DFT results

| crystal | space group | case | theory | remark | result |
|---|---|---|---|---|---|
| Zn2SeS | P-4m2 | - | WC | - | energy of mixing from ZnS and ZnSe in the F-43m structure 10.39 meV/atom |
| In2Se | R-3m, rhombohedral | - | HSE06 hybrid DFT | - | theoretical band gap 0.00 eV |
| KIrTe2 | P-3m1 | - | HSE06 hybrid DFT | - | lowest optical phonon at the zone centre (negative if imaginary) 88.72 cm⁻¹ |
| K2BaSrI6 | R3 | - | PET-MAD-S 1.6 (machine-learned potential) | - | shear modulus (Hill average) 4.33 GPa; Young's modulus (Hill average) 11.70 GPa; elastic constant C11 18.12 GPa; elastic constant C12 12.32 GPa; elastic constant C13 9.66 GPa; elastic constant C33 18.28 GPa |
| B2NP | R3m, rhombohedral | biaxially strained by -0.75% in the (0001) plane | HISS | - | volume 8.4 Å³/atom |
| SnSi4C | Imm2 | - | DFT (PBEsol) | - | volume 18.3 Å³/atom |
| AlZnY2 | P4/mmm, tetragonal | - | r2SCAN meta-GGA | - | volume 23.0 Å³/atom |
| PtAuAgIn | P42/mmc | - | optB88-vdW | - | energy of formation -0.16 eV/atom |
| monoclinic Mo2ZrO8 | C2/c, monoclinic | uniaxially strained by -1.5% along [001] | DFT (PBEsol) | - | energy relative to the unstrained cell 1.386 meV/atom; uniaxial stress, positive in tension -2.309 GPa |
| Pb3BeS3Se | R3m, rhombohedral | - | HSE06 hybrid DFT | doubtful: it includes the strain energy of another functional's geometry | energy of formation -0.38 eV/atom |
| GaTiO3 | R-3, rhombohedral | - | MACE-MPA-0 (machine-learned potential) | - | volume 10.4 Å³/atom |
| Hg6S5Se | Pmm2 | - | PET-MAD-S 1.6 (machine-learned potential) | - | bulk modulus 52 GPa |
| CdAu2GeS3Te | Cm, monoclinic | - | PET-OMat-S (machine-learned potential) | - | shear modulus (Hill average) 8.88 GPa; Young's modulus (Hill average) 23.78 GPa; highest zone-centre vibration of the computed cell 347.4 cm⁻¹; Poisson's ratio (Hill average) 0.340; longitudinal speed of sound in a polycrystal 2.392 km/s; transverse speed of sound in a polycrystal 1.179 km/s |
| WMo2STe3Se2 | Cm | -1.5% biaxial strain in the (001) plane | BEEF-vdW | - | theoretical smallest direct gap 1.361 eV |
| PbSn3Si2 | Imm2, orthorhombic | biaxially strained by +2.4% in the (100) plane | PET-OMat-S (machine-learned potential) | without LO-TO splitting | top optical phonon 304 cm-1 |
| CdAuNiSr | R3m, rhombohedral | - | PBEsol+DMFT | - | largest lasting moment of a d shell in the paramagnet 0.114 μB; largest instantaneous moment of a d shell 0.898 μB; mass enhancement of the quasiparticles 1.275 |